Relaxed structures from a DFT study of Mg at the coincidence interface of Ru(0001) with N-terminated wurtzite AlN(000-1)

They can include metastable forms and reference structures, such as a clean host or a free molecule. Learned potentials proposed many of the starting structures, and made any amorphous part.

A periodic cell (Al36MgN36Ru83), relaxed in r2SCAN with the first 30 atoms held:
156
Lattice="8.1129 4.684 0 -8.1129 4.684 0 0 0 25.2926" pbc="T T T"
N 0.906 1.561 21.113
N -1.788 3.129 21.113
N 3.62 3.129 21.113
N -4.504 4.696 21.113
N 0.905 4.696 21.113
N 6.314 4.696 21.113
N -1.799 6.245 21.113
N 3.61 6.245 21.113
N 0.916 7.813 21.113
Al -2.707 1.585 21.735
Al 2.702 1.585 21.735
Al -5.381 3.128 21.735
Al 0.028 3.128 21.735
Al -2.707 4.673 21.735
Al 2.701 4.673 21.735
Al -0.002 6.269 21.735
Al -2.676 7.812 21.735
Al -0.003 9.357 21.735
Ru 0.454 0.797 24.233
Ru -3.598 3.129 24.205
Ru -0.901 3.12 24.233
Ru 1.81 3.129 24.205
Ru 4.508 3.12 24.233
Ru -4.94 5.469 24.233
Ru -2.25 5.481 24.233
Ru 0.469 5.469 24.233
Ru 3.159 5.481 24.233
Ru 5.878 5.469 24.233
Ru -0.894 7.813 24.205
Ru 1.803 7.804 24.233
Ru -0.893 1.567 1.022
Ru 1.834 1.573 1.011
Ru -4.958 3.887 1.017
Ru -2.261 3.928 1.017
Ru 0.452 3.887 1.012
Ru 3.147 3.926 1.012
Ru 5.86 3.888 1.016
Ru -3.597 6.251 1.022
Ru -0.872 6.255 1.015
Ru 1.812 6.251 1.022
Ru 4.538 6.256 1.016
Ru 0.444 8.61 1.016
Ru 0.466 0.794 3.128
Ru -3.597 3.129 3.134
Ru -0.899 3.129 3.128
Ru 4.506 3.129 3.128
Ru -4.947 5.465 3.128
Ru -2.241 5.478 3.133
Ru 0.463 5.462 3.127
Ru 3.168 5.476 3.129
Ru 5.872 5.464 3.133
Ru -0.892 7.812 3.133
Ru 1.803 7.812 3.133
Ru 1.812 3.129 3.151
Ru -0.891 1.566 5.284
Ru 1.812 1.564 5.273
Ru -4.95 3.906 5.271
Ru -2.248 3.909 5.271
Ru 0.456 3.909 5.273
Ru 3.164 3.909 5.273
Ru 5.868 3.909 5.27
Ru 1.811 6.248 5.285
Ru -3.599 6.251 5.285
Ru -0.894 6.251 5.27
Ru 4.517 6.252 5.272
Ru 0.458 8.591 5.27
Ru 0.455 0.78 7.412
Ru -3.597 3.128 7.417
Ru -0.883 3.128 7.415
Ru 1.812 3.128 7.425
Ru 4.522 3.126 7.411
Ru -4.953 5.478 7.414
Ru -2.251 5.468 7.425
Ru 0.459 5.476 7.41
Ru 3.16 5.461 7.415
Ru 5.871 5.476 7.425
Ru -0.893 7.812 7.425
Ru 1.816 7.806 7.425
Ru 1.782 1.589 9.527
Ru -4.948 3.925 9.529
Ru -2.233 3.899 9.529
Ru 0.496 3.922 9.528
Ru 3.158 3.87 9.529
Ru 5.878 3.94 9.534
Ru -0.925 6.242 9.534
Ru 4.502 6.244 9.529
Ru 0.483 8.567 9.534
Ru -0.881 1.572 9.555
Ru 1.812 6.237 9.555
Ru -3.607 6.255 9.555
Ru -3.599 3.129 11.537
Ru -0.894 7.813 11.543
Ru 0.374 0.648 11.602
Ru -0.765 3.13 11.575
Ru 4.678 3.12 11.602
Ru -2.315 5.349 11.602
Ru 3.103 5.358 11.577
Ru -5.016 5.58 11.577
Ru 0.384 5.613 11.603
Ru 5.8 5.593 11.602
Ru 1.952 7.809 11.6
Mg 1.811 3.128 12.166
N 0.011 0.018 13.695
N -2.683 1.549 13.675
N 2.7 1.595 13.671
N 0.035 3.123 13.671
N 5.402 3.126 13.696
N -2.69 4.712 13.676
N 2.692 4.667 13.671
N 0.014 6.241 13.694
N 2.688 7.808 13.676
Al -1.785 3.129 14.213
Al -4.508 4.699 14.213
Al 6.32 4.681 14.24
Al 3.607 6.24 14.214
Al -1.792 6.259 14.241
Al 0.899 7.813 14.239
Al 0.895 1.542 14.286
Al 3.64 3.13 14.286
Al 0.892 4.713 14.286
N -1.796 3.129 16.128
N -4.501 4.689 16.128
N 6.319 4.684 16.148
N -1.793 6.256 16.149
N 3.613 6.25 16.128
N 0.902 7.812 16.148
N 0.91 1.568 16.169
N 3.61 3.129 16.169
N 0.909 4.687 16.169
Al -2.698 1.568 16.714
Al -5.401 3.128 16.714
Al -0.001 3.127 16.737
Al -8.109 4.685 16.736
Al -2.698 4.689 16.715
Al 2.714 4.696 16.737
Al -5.398 6.244 16.737
Al 0.004 6.255 16.736
Al -2.693 7.812 16.737
N 0.006 0.003 18.632
N -2.698 1.569 18.619
N 2.712 1.566 18.632
N -5.399 3.128 18.619
N 0.006 3.128 18.632
N 5.418 3.128 18.632
N -2.699 4.687 18.62
N 2.712 4.691 18.632
N 0.006 6.253 18.632
Al 0.907 1.563 19.212
Al -1.796 3.128 19.21
Al 3.617 3.128 19.213
Al -4.5 4.689 19.21
Al 0.906 4.693 19.212
Al 6.315 4.694 19.211
Al -1.798 6.246 19.211
Al 3.613 6.251 19.21
Al 0.913 7.812 19.211

A periodic cell (Al36MgN36Ru83), relaxed in r2SCAN with the first 30 atoms held:
156
Lattice="8.1129 4.684 0 -8.1129 4.684 0 0 0 25.2926" pbc="T T T"
N 0.906 1.561 21.113
N -1.788 3.129 21.113
N 3.62 3.129 21.113
N -4.504 4.696 21.113
N 0.905 4.696 21.113
N 6.314 4.696 21.113
N -1.799 6.245 21.113
N 3.61 6.245 21.113
N 0.916 7.813 21.113
Al -2.707 1.585 21.735
Al 2.702 1.585 21.735
Al -5.381 3.128 21.735
Al 0.028 3.128 21.735
Al -2.707 4.673 21.735
Al 2.701 4.673 21.735
Al -0.002 6.269 21.735
Al -2.676 7.812 21.735
Al -0.003 9.357 21.735
Ru 0.454 0.797 24.233
Ru -3.598 3.129 24.205
Ru -0.901 3.12 24.233
Ru 1.81 3.129 24.205
Ru 4.508 3.12 24.233
Ru -4.94 5.469 24.233
Ru -2.25 5.481 24.233
Ru 0.469 5.469 24.233
Ru 3.159 5.481 24.233
Ru 5.878 5.469 24.233
Ru -0.894 7.813 24.205
Ru 1.803 7.804 24.233
Ru -0.883 1.575 1.015
Ru 1.838 1.578 1.012
Ru -4.95 3.896 1.018
Ru -2.253 3.936 1.016
Ru 0.459 3.896 1.017
Ru 3.158 3.935 1.015
Ru 5.868 3.896 1.017
Ru -3.59 6.26 1.019
Ru -0.864 6.262 1.016
Ru 1.819 6.258 1.019
Ru 4.544 6.264 1.015
Ru 0.452 8.62 1.012
Ru -3.584 3.146 3.135
Ru -0.885 3.144 3.128
Ru 1.826 3.144 3.13
Ru 4.525 3.147 3.133
Ru -4.933 5.477 3.127
Ru -2.224 5.492 3.131
Ru 0.477 5.476 3.132
Ru 3.185 5.493 3.13
Ru 5.886 5.478 3.127
Ru -0.878 7.831 3.129
Ru 1.819 7.83 3.127
Ru 0.48 0.808 3.15
Ru -0.872 1.592 5.269
Ru 1.833 1.59 5.274
Ru -4.927 3.934 5.288
Ru -2.224 3.936 5.272
Ru 0.481 3.932 5.286
Ru 3.188 3.934 5.269
Ru 5.892 3.936 5.285
Ru -3.573 6.275 5.266
Ru -0.872 6.272 5.269
Ru 1.836 6.273 5.264
Ru 4.536 6.274 5.272
Ru 0.482 8.615 5.272
Ru 0.482 0.81 7.429
Ru -3.572 3.159 7.431
Ru -0.857 3.159 7.408
Ru 1.844 3.164 7.406
Ru 4.561 3.163 7.426
Ru -4.915 5.509 7.408
Ru -2.219 5.501 7.416
Ru 0.493 5.511 7.424
Ru 3.191 5.5 7.42
Ru 5.894 5.507 7.409
Ru -0.866 7.847 7.407
Ru 1.853 7.842 7.403
Ru -0.849 1.604 9.532
Ru 1.813 1.591 9.511
Ru -2.188 3.937 9.526
Ru 3.232 3.93 9.526
Ru 0.501 3.963 9.532
Ru -3.547 6.303 9.542
Ru -0.872 6.282 9.53
Ru 1.853 6.286 9.543
Ru 4.523 6.288 9.548
Ru 0.52 8.618 9.521
Ru -4.919 3.986 9.555
Ru 5.933 3.988 9.557
Ru 1.861 3.173 11.538
Ru -3.52 3.218 11.559
Ru -0.723 3.185 11.601
Ru 4.709 3.183 11.622
Ru -2.258 5.416 11.576
Ru 3.121 5.371 11.591
Ru -4.963 5.644 11.584
Ru 0.442 5.638 11.602
Ru 5.782 5.629 11.621
Ru -0.855 7.817 11.568
Ru 2.018 7.79 11.621
Mg 0.436 0.697 11.857
N -2.74 4.657 13.642
N -0.044 3.064 13.687
N 2.674 4.665 13.662
N -5.466 6.198 13.676
N -0.021 6.203 13.677
N 5.391 6.191 13.7
N -2.764 7.769 13.697
N 2.646 7.766 13.697
N 8.078 4.665 13.771
Al -1.839 3.084 14.232
Al 3.555 3.085 14.232
Al -4.55 4.648 14.221
Al 0.868 4.641 14.226
Al -1.836 6.213 14.23
Al 3.578 6.217 14.238
Al 0.863 1.535 14.338
Al 6.278 4.639 14.266
Al 0.858 7.777 14.255
N -1.831 3.102 16.143
N 3.572 3.098 16.142
N -4.528 4.659 16.136
N 0.88 4.654 16.138
N -1.824 6.223 16.136
N 3.585 6.225 16.144
N 0.882 1.547 16.201
N 6.278 4.655 16.171
N 0.877 7.776 16.164
Al -0.029 3.112 16.741
Al -2.727 4.663 16.722
Al 2.682 4.664 16.724
Al -5.42 6.221 16.741
Al -0.02 6.218 16.726
Al 5.385 6.224 16.729
Al -2.733 7.781 16.727
Al 2.683 7.784 16.725
Al -0.028 9.336 16.735
N -0.01 3.117 18.636
N -2.715 4.674 18.624
N 2.694 4.673 18.627
N -5.414 6.235 18.636
N -0.012 6.233 18.628
N 5.398 6.239 18.631
N -2.715 7.793 18.629
N 2.698 7.798 18.628
N -0.011 9.355 18.635
Al 0.891 1.549 19.209
Al -1.81 3.116 19.212
Al 3.601 3.115 19.212
Al -4.515 4.676 19.212
Al 0.893 4.679 19.213
Al 6.299 4.677 19.208
Al -1.813 6.233 19.21
Al 3.597 6.235 19.21
Al 0.897 7.797 19.208

A periodic cell (Al36MgN36Ru83), relaxed in r2SCAN with the first 30 atoms held:
156
Lattice="8.1129 4.684 0 -8.1129 4.684 0 0 0 25.2926" pbc="T T T"
N 0.906 1.561 21.113
N -1.788 3.129 21.113
N 3.62 3.129 21.113
N -4.504 4.696 21.113
N 0.905 4.696 21.113
N 6.314 4.696 21.113
N -1.799 6.245 21.113
N 3.61 6.245 21.113
N 0.916 7.813 21.113
Al -2.707 1.585 21.735
Al 2.702 1.585 21.735
Al -5.381 3.128 21.735
Al 0.028 3.128 21.735
Al -2.707 4.673 21.735
Al 2.701 4.673 21.735
Al -0.002 6.269 21.735
Al -2.676 7.812 21.735
Al -0.003 9.357 21.735
Ru 0.454 0.797 24.233
Ru -3.598 3.129 24.205
Ru -0.901 3.12 24.233
Ru 1.81 3.129 24.205
Ru 4.508 3.12 24.233
Ru -4.94 5.469 24.233
Ru -2.25 5.481 24.233
Ru 0.469 5.469 24.233
Ru 3.159 5.481 24.233
Ru 5.878 5.469 24.233
Ru -0.894 7.813 24.205
Ru 1.803 7.804 24.233
Ru -0.889 1.568 1.016
Ru 1.838 1.572 1.016
Ru -4.953 3.89 1.014
Ru -2.256 3.928 1.024
Ru 0.455 3.889 1.013
Ru 3.153 3.928 1.018
Ru 5.863 3.89 1.017
Ru -3.593 6.25 1.016
Ru -0.867 6.256 1.013
Ru 1.815 6.252 1.02
Ru 4.542 6.257 1.012
Ru 0.449 8.612 1.018
Ru 0.474 0.794 3.131
Ru -3.59 3.13 3.139
Ru -0.891 3.131 3.135
Ru 1.821 3.131 3.134
Ru 4.516 3.132 3.131
Ru -4.937 5.466 3.138
Ru -2.231 5.481 3.137
Ru 0.468 5.465 3.139
Ru 3.176 5.478 3.131
Ru 5.878 5.468 3.138
Ru -0.885 7.816 3.133
Ru 1.811 7.815 3.131
Ru -0.879 1.559 5.265
Ru 1.824 1.568 5.281
Ru -4.95 3.916 5.269
Ru -2.234 3.913 5.3
Ru 0.482 3.916 5.267
Ru 3.175 3.912 5.276
Ru 5.879 3.915 5.278
Ru 4.525 6.241 5.27
Ru -3.594 6.262 5.265
Ru -0.873 6.261 5.271
Ru 1.822 6.253 5.271
Ru 0.471 8.596 5.274
Ru 0.474 0.787 7.424
Ru -3.598 3.129 7.36
Ru -0.858 3.124 7.357
Ru 1.827 3.133 7.43
Ru 4.541 3.134 7.427
Ru -4.927 5.483 7.433
Ru -2.233 5.483 7.364
Ru 0.476 5.479 7.436
Ru 3.173 5.471 7.427
Ru 5.887 5.492 7.436
Ru -0.878 7.824 7.423
Ru 1.831 7.812 7.426
Mg -2.197 3.886 9.511
Ru 3.21 3.892 9.549
Ru -0.884 6.251 9.543
Ru -0.858 1.553 9.575
Ru 1.802 1.563 9.552
Ru -4.935 3.947 9.555
Ru 0.499 3.946 9.563
Ru 5.891 3.942 9.554
Ru 4.51 6.237 9.559
Ru -3.576 6.258 9.571
Ru 1.838 6.265 9.573
Ru 0.505 8.576 9.55
Ru 0.408 0.655 11.626
Ru -3.566 3.123 11.571
Ru 1.854 3.124 11.566
Ru 4.689 3.127 11.627
Ru -2.285 5.34 11.637
Ru 3.111 5.348 11.621
Ru -4.995 5.598 11.619
Ru 0.405 5.603 11.619
Ru 5.816 5.604 11.625
Ru -0.868 7.804 11.56
Ru 1.985 7.816 11.637
Ru -0.696 3.123 11.697
N -0.014 0.018 13.693
N -0.031 3.114 13.723
N 5.371 3.121 13.697
N -2.727 4.678 13.715
N 2.694 4.702 13.684
N -5.41 6.233 13.692
N -0.01 6.229 13.69
N 5.406 6.231 13.691
N 2.648 7.803 13.712
Al 3.583 3.125 14.244
Al -4.528 4.672 14.25
Al 0.889 4.682 14.246
Al 6.294 4.676 14.247
Al -1.829 6.237 14.228
Al 3.592 6.257 14.24
Al 0.895 1.558 14.254
Al -1.832 3.118 14.26
Al 0.866 7.805 14.251
N -1.812 6.249 16.144
N 3.599 6.251 16.148
N 0.896 1.563 16.156
N -1.817 3.12 16.161
N 3.589 3.125 16.15
N -4.519 4.679 16.156
N 0.895 4.681 16.151
N 6.301 4.68 16.152
N 0.879 7.807 16.156
Al 2.697 1.561 16.731
Al -0.009 3.123 16.729
Al 5.398 3.121 16.725
Al -2.715 4.687 16.725
Al 2.696 4.688 16.729
Al 8.103 4.686 16.733
Al -0.013 6.243 16.728
Al 5.399 6.242 16.732
Al 2.689 7.806 16.727
N -0.003 0.003 18.633
N -2.708 1.564 18.632
N 2.702 1.565 18.632
N -5.411 3.124 18.63
N 0 3.125 18.631
N 5.407 3.125 18.628
N -2.707 4.686 18.629
N 2.702 4.687 18.63
N -0.004 6.248 18.63
Al 0.899 1.562 19.21
Al -1.801 3.126 19.207
Al 3.608 3.126 19.209
Al -4.51 4.689 19.208
Al 0.899 4.69 19.209
Al 6.306 4.689 19.21
Al -1.807 6.245 19.209
Al 3.602 6.246 19.21
Al 0.902 7.809 19.209

A slab (Al36MgN36Ru84, net moment 3.8 μB), relaxed in r2SCAN with the first 30 atoms held:
157
Lattice="8.1129 4.684 0 -8.1129 4.684 0 0 0 36.14" pbc="T T F"
N 0.907 1.561 13.848
N -1.787 3.129 13.848
N 3.621 3.129 13.848
N -4.502 4.696 13.848
N 0.906 4.696 13.848
N 6.315 4.696 13.848
N -1.798 6.245 13.848
N 3.611 6.245 13.848
N 0.917 7.813 13.848
Al -2.706 1.585 14.47
Al 2.703 1.585 14.47
Al -5.38 3.128 14.47
Al 0.029 3.128 14.47
Al -2.706 4.672 14.47
Al 2.702 4.672 14.47
Al -0.001 6.269 14.47
Al -2.675 7.812 14.47
Al -0.002 9.356 14.47
Ru -3.597 3.128 16.94
Ru 1.811 3.128 16.94
Ru -0.893 7.812 16.94
Ru 0.455 0.797 16.967
Ru -0.9 3.12 16.967
Ru 4.509 3.12 16.967
Ru -4.939 5.469 16.967
Ru -2.249 5.481 16.967
Ru 0.47 5.468 16.967
Ru 3.16 5.481 16.967
Ru 5.879 5.468 16.967
Ru 1.804 7.804 16.967
Mg 1.802 3.113 5.221
N 2.675 1.657 6.401
N 0.106 3.14 6.401
N 2.671 4.617 6.391
N 0.017 0.019 6.547
N -2.688 4.703 6.505
N -2.688 1.574 6.607
N -5.397 3.138 6.607
N 5.426 3.141 6.676
N 0.015 6.265 6.674
Al -1.723 3.195 6.87
Al -4.476 4.785 6.87
Al 3.569 6.172 6.916
Al 0.885 1.523 7.037
Al 6.395 4.693 6.995
Al -1.815 6.211 6.985
Al 0.874 7.878 6.994
Al 3.617 3.13 7.07
Al 0.91 4.695 7.069
N -1.774 3.114 8.864
N -4.521 4.7 8.864
N 6.305 4.693 8.937
N 3.608 6.241 8.867
N -1.79 6.26 8.936
N 0.92 7.802 8.937
N 0.915 1.575 8.954
N 3.614 3.131 8.962
N 0.913 4.69 8.962
Al 0.01 0.007 9.443
Al -2.696 1.579 9.436
Al -5.389 3.134 9.436
Al -2.704 4.674 9.384
Al 0.004 3.121 9.473
Al 5.423 3.131 9.479
Al 2.715 4.694 9.486
Al -5.404 6.243 9.473
Al 0.008 6.257 9.477
N -2.7 4.683 11.344
N -2.701 1.574 11.365
N -5.391 3.127 11.365
N 0.006 3.129 11.389
N -8.107 4.686 11.375
N 2.715 4.694 11.392
N -5.398 6.249 11.389
N 0.007 6.254 11.392
N -2.693 7.812 11.392
Al 0.907 1.561 11.925
Al -1.797 3.132 11.923
Al 3.62 3.127 11.932
Al -4.494 4.689 11.923
Al 0.906 4.694 11.932
Al 6.317 4.696 11.923
Al -1.8 6.24 11.921
Al 3.616 6.254 11.934
Al 0.916 7.814 11.923
Ru -0.892 1.567 19.045
Ru 1.835 1.571 19.042
Ru -4.957 3.888 19.043
Ru -2.259 3.928 19.042
Ru 0.452 3.888 19.043
Ru 3.149 3.928 19.042
Ru 5.861 3.888 19.043
Ru -3.596 6.251 19.045
Ru -0.869 6.255 19.042
Ru 1.812 6.251 19.045
Ru 4.539 6.255 19.042
Ru 0.445 8.612 19.042
Ru 0.466 0.794 21.161
Ru -3.597 3.128 21.162
Ru -0.903 3.129 21.161
Ru 1.812 3.128 21.162
Ru 4.506 3.129 21.161
Ru -4.946 5.462 21.161
Ru -2.239 5.478 21.161
Ru 0.463 5.462 21.161
Ru 3.17 5.478 21.161
Ru 5.871 5.462 21.161
Ru -0.893 7.812 21.162
Ru 1.802 7.813 21.161
Ru -0.893 1.566 23.307
Ru 1.813 1.567 23.308
Ru -4.951 3.907 23.307
Ru -2.247 3.91 23.308
Ru 0.458 3.907 23.307
Ru 3.162 3.91 23.308
Ru 5.867 3.907 23.307
Ru -3.598 6.25 23.307
Ru -0.892 6.251 23.308
Ru 1.811 6.25 23.307
Ru 4.517 6.251 23.308
Ru 0.458 8.594 23.308
Ru 0.459 0.785 25.447
Ru -3.597 3.129 25.447
Ru -0.891 3.128 25.447
Ru 1.811 3.129 25.447
Ru 4.517 3.128 25.447
Ru -4.95 5.471 25.447
Ru -2.246 5.469 25.447
Ru 0.459 5.471 25.447
Ru 3.163 5.469 25.447
Ru 5.867 5.471 25.447
Ru -0.893 7.813 25.447
Ru 1.813 7.812 25.447
Ru -0.89 1.569 27.58
Ru 1.814 1.568 27.581
Ru -4.947 3.91 27.581
Ru -2.243 3.911 27.581
Ru 0.462 3.91 27.581
Ru 3.166 3.911 27.581
Ru 5.871 3.91 27.581
Ru -3.595 6.253 27.58
Ru -0.89 6.252 27.581
Ru 1.814 6.253 27.58
Ru 4.518 6.252 27.581
Ru 0.462 8.595 27.581
Ru 0.463 0.788 29.626
Ru -3.595 3.13 29.626
Ru -0.89 3.13 29.626
Ru 1.814 3.13 29.626
Ru 4.518 3.13 29.626
Ru -4.946 5.471 29.626
Ru -2.241 5.472 29.626
Ru 0.462 5.471 29.626
Ru 3.167 5.472 29.626
Ru 5.871 5.471 29.626
Ru -0.89 7.814 29.626
Ru 1.814 7.814 29.626

A slab (Al36MgN36Ru83, net moment 5.8 μB), relaxed in r2SCAN with the first 30 atoms held:
156
Lattice="8.1129 4.684 0 -8.1129 4.684 0 0 0 36.14" pbc="T T F"
N 0.907 1.561 13.848
N -1.787 3.129 13.848
N 3.621 3.129 13.848
N -4.502 4.696 13.848
N 0.906 4.696 13.848
N 6.315 4.696 13.848
N -1.798 6.245 13.848
N 3.611 6.245 13.848
N 0.917 7.813 13.848
Al -2.706 1.585 14.47
Al 2.703 1.585 14.47
Al -5.38 3.128 14.47
Al 0.029 3.128 14.47
Al -2.706 4.672 14.47
Al 2.702 4.672 14.47
Al -0.001 6.269 14.47
Al -2.675 7.812 14.47
Al -0.002 9.356 14.47
Ru -3.597 3.128 16.94
Ru 1.811 3.128 16.94
Ru -0.893 7.812 16.94
Ru 0.455 0.797 16.967
Ru -0.9 3.12 16.967
Ru 4.509 3.12 16.967
Ru -4.939 5.469 16.967
Ru -2.249 5.481 16.967
Ru 0.47 5.468 16.967
Ru 3.16 5.481 16.967
Ru 5.879 5.468 16.967
Ru 1.804 7.804 16.967
N 0.009 0.006 6.501
N -2.696 4.69 6.501
N 2.713 4.69 6.501
N -2.696 1.567 6.648
N 2.713 1.567 6.647
N -5.4 3.129 6.648
N 0.009 3.129 6.647
N 5.417 3.129 6.648
N 0.009 6.251 6.647
Al 0.874 1.504 6.973
Al -1.83 3.191 6.973
Al 3.579 3.192 6.974
Al -4.426 4.69 6.974
Al 0.982 4.69 6.973
Al 6.391 4.69 6.974
Al -1.831 6.189 6.974
Al 3.578 6.189 6.974
Al 0.874 7.875 6.974
N 0.917 1.579 8.921
N -1.787 3.117 8.921
N 3.622 3.117 8.921
N -4.513 4.69 8.921
N 0.896 4.69 8.921
N 6.305 4.69 8.921
N -1.788 6.263 8.921
N 3.621 6.263 8.921
N 0.918 7.801 8.921
Al 0.009 0.005 9.43
Al -2.696 4.689 9.43
Al 2.713 4.689 9.429
Al -2.696 1.568 9.467
Al 2.713 1.568 9.467
Al -5.399 3.129 9.467
Al 0.009 3.129 9.467
Al 5.418 3.129 9.467
Al 0.008 6.252 9.467
N 0.008 0.004 11.364
N -2.697 1.569 11.383
N 2.712 1.569 11.383
N -5.398 3.129 11.383
N 0.011 3.129 11.383
N 5.419 3.129 11.383
N -2.697 4.688 11.364
N 2.712 4.688 11.364
N 0.008 6.253 11.383
Al 0.907 1.562 11.928
Al -1.792 3.131 11.928
Al 3.617 3.131 11.928
Al -4.498 4.693 11.928
Al 0.911 4.693 11.928
Al 6.319 4.693 11.928
Al -1.797 6.246 11.928
Al 3.612 6.246 11.928
Al 0.912 7.815 11.928
Ru -0.892 1.567 19.047
Ru 1.835 1.573 19.038
Ru -4.957 3.887 19.044
Ru -2.26 3.928 19.044
Ru 0.454 3.886 19.038
Ru 3.147 3.927 19.038
Ru 5.861 3.888 19.044
Ru -3.596 6.251 19.047
Ru -0.87 6.256 19.044
Ru 1.812 6.251 19.047
Ru 4.54 6.256 19.043
Ru 0.445 8.611 19.044
Ru 0.466 0.796 21.159
Ru -3.597 3.128 21.161
Ru -0.901 3.128 21.157
Ru 1.812 3.128 21.178
Ru 4.505 3.129 21.158
Ru -4.946 5.463 21.158
Ru -2.24 5.479 21.163
Ru 0.463 5.461 21.158
Ru 3.168 5.477 21.158
Ru 5.872 5.463 21.163
Ru -0.892 7.812 21.161
Ru 1.802 7.812 21.162
Ru -0.892 1.567 23.32
Ru 1.813 1.568 23.308
Ru -4.95 3.907 23.305
Ru -2.248 3.909 23.305
Ru 0.458 3.907 23.307
Ru 3.161 3.91 23.307
Ru 5.867 3.907 23.305
Ru 1.81 6.248 23.32
Ru -3.6 6.251 23.321
Ru -0.892 6.252 23.305
Ru 4.517 6.252 23.305
Ru 0.456 8.593 23.305
Ru 0.464 0.787 25.445
Ru -3.597 3.129 25.44
Ru -0.887 3.132 25.445
Ru 4.511 3.132 25.445
Ru -4.956 5.473 25.444
Ru 0.457 5.465 25.444
Ru 3.164 5.463 25.445
Ru -0.893 7.813 25.44
Ru 1.811 3.128 25.46
Ru -2.249 5.47 25.452
Ru 5.871 5.473 25.452
Ru 1.812 7.809 25.452
Ru -0.881 1.574 27.582
Ru 1.814 1.591 27.575
Ru -4.947 3.901 27.568
Ru -2.251 3.914 27.568
Ru 0.481 3.898 27.575
Ru 3.144 3.899 27.575
Ru 5.879 3.914 27.568
Ru 1.813 6.24 27.581
Ru -3.606 6.258 27.582
Ru -0.898 6.257 27.568
Ru 4.526 6.258 27.568
Ru 0.46 8.585 27.568
Ru 0.437 0.733 29.624
Ru -3.596 3.13 29.617
Ru -0.951 3.136 29.624
Ru 4.576 3.134 29.624
Ru -4.924 5.42 29.624
Ru -2.252 5.477 29.625
Ru 0.429 5.517 29.624
Ru 3.199 5.52 29.624
Ru 5.879 5.476 29.625
Ru -0.891 7.813 29.617
Ru 1.813 7.803 29.625
Mg 1.813 3.129 30.163
